Computed values

| crystal | symmetry | system | theory | remark | result |
|---|---|---|---|---|---|
| MgBeZn2Te4 | Pm | - | PBEsol | - | harmonic average of the effective mass of holes over crystal directions 0.281 m_e; Voigt–Reuss–Hill shear modulus 21.74 GPa; E_Hill 56.67 GPa; maximum zone-centre vibrational frequency of the computational cell 442.2 cm^-1; mixing energy relative to BeZnTe2 and MgZnTe2 in the Pmn21 structure 16.39 meV per atom; ν_VRH 0.303 |
| MgTbNi | Cmcm | - | HSE06 | - | DOS near E_F (about ±0.2 eV) 0.496 states/eV per atom; spin polarisation near the Fermi level -1.75 %; max. atomic spin moment m_s 6.093 Bohr magnetons |
| V3Mo4 | I4/mmm | (100) surface, 6.1 Å film | r²SCAN+SOC | - | workfunction 4.0 eV |
| Mn2CoAl | F-43m | lead substituting for aluminum, 1 in 8 | r²SCAN+rVV10 | doubtful: the run may have ended in a false, metastable or unconverged electronic or spin state | substitutional energy 1.9 eV |